Simulation summary

According to r²SCAN, the (010) surface of HfTiNi2 in P21/m (9.9 Å film) has a N(E) within ~0.2 eV of EF of 0.828 states/eV per atom.
At the HISS level, a (100) thin film of Mg2Zn2Al (approximately 13 Å thick, indexed in the unit cell of the ordered structure) shows a N(E) within ~0.2 eV of EF of 0.362 states/eV per atom.
According to GGA-PBEsol, a (001) film of Hf2Ta3 (about 9 Å thick ({433} on the underlying cubic axes), with Sc for the outermost Hf) has a N(E) within ~0.2 eV of EF of 1.152 states/eV per atom.
According to HSE, a (100)-oriented CoGe2 surface in C2/m (7.2-Å-thick slab) has a N(E) within ~0.2 eV of EF of 0.338 states/eV per atom.
According to HSE, a (100)-oriented Ti3W4 surface in Fmm2 (7.9-Å-thick slab) has a N(E) within ~0.2 eV of EF of 0.776 states/eV per atom.
At the r²SCAN level, a (110)-oriented Ta3Mn surface in P4/mmm (8.8-Å-thick slab) shows a N(E) within ~0.2 eV of EF of 0.922 states/eV per atom.
At the WC level, a (010) film of CaMg5Sn6 (about 14 Å thick ({110} on the underlying tetragonal axes), with Li for the outermost Mg) (remark: doubtful) shows a N(E) within ~0.2 eV of EF of 0.349 states/eV per atom.
At the r²SCAN level, a (110)-oriented HfAg4Zn5 surface in P4/mmm (6.5-Å-thick slab) shows a N(E) within ~0.2 eV of EF of 0.432 states/eV per atom.
At the r²SCAN level, a (101)-oriented U2BiN2 surface in I4/mmm (11.0-Å-thick slab) shows a N(E) within ~0.2 eV of EF of 0.519 states/eV per atom, a spin polarisation in the vicinity of the Fermi level of 76.76 % and a largest atomic spin magnetic moment of 1.508 μB.
According to GGA-PBEsol, a (110)-oriented ScHfRuCo surface in F-43m (4.4-Å-thick slab) has a N(E) within ~0.2 eV of EF of 0.724 states/eV per atom.
At the GGA-PBEsol level, a (110)-oriented inverse Heusler Fe2CoSi surface in F-43m (3.9-Å-thick slab) shows a N(E) within ~0.2 eV of EF of 0.989 states/eV per atom, a spin polarisation in the vicinity of the Fermi level of -37.06 % and a largest atomic spin magnetic moment of 2.722 μB.
At the HSE level, Ir4Al in I4/m shows a N(E) within ~0.2 eV of EF of 0.570 states/eV per atom.
According to r²SCAN, a (010)-oriented Ca2Pd2Ge surface in C2/c (11.2-Å-thick slab) has a N(E) within ~0.2 eV of EF of 0.478 states/eV per atom.
At the r²SCAN level, a (010) film of RhCu5 (about 7 Å thick, with Pt for the outermost Cu) shows a N(E) within ~0.2 eV of EF of 0.993 states/eV per atom.
According to GGA-PBEsol, a (001)-oriented Au3Ag4Sn2 surface in C2/m (16.7-Å-thick slab) (remark: doubtful) has a N(E) within ~0.2 eV of EF of 0.308 states/eV per atom.
According to r2SCAN+rVV10, a (0001)-oriented CoPt2Al4 surface in R-3m (13.5-Å-thick slab) has a N(E) within ~0.2 eV of EF of 0.147 states/eV per atom.